Calculated properties

DFT-HSE06 run on CaRuO4 (calcium ruthenium oxide) (P-1) finished: volume = 13.0 Å³/atom
r2SCAN+rVV10 run on BiInTe (bismuth indium telluride) (Pnma) finished: volume = 34.5 Å³/atom
DFT-r2SCAN run on Sc4Ag2O (scandium silver oxide) (I4/mmm) finished: volume = 18.8 Å³/atom
r2SCAN+rVV10 run on Mg2ZnP2 (P3m1) finished: volume = 18.1 Å³/atom
DFT-r2SCAN run on ThBN (Cmcm) finished: volume = 13.5 Å³/atom
DFT-r2SCAN run on YAgTe2 (P-421m) finished: volume = 29.9 Å³/atom
DFT-r2SCAN run on intermetallic RhZn7 (Fm-3m) finished: volume = 13.7 Å³/atom
DFT-r2SCAN run on ScTi2N3 (scandium titanium nitride) (Immm) finished: volume = 10.0 Å³/atom
DFT-r2SCAN run on VFeSb (vanadium iron antimonide) (F-43m) finished: volume = 16.7 Å³/atom
r2SCAN+U run on LiNi2H3P4O14 (Cc) finished: volume = 10.8 Å³/atom
DFT-r2SCAN run on Mn7PdN2 (manganese palladium nitride) (P4/mmm) finished: volume = 12.6 Å³/atom
DFT-r2SCAN run on MgZn3S4 (P-43m) finished: volume = 20.3 Å³/atom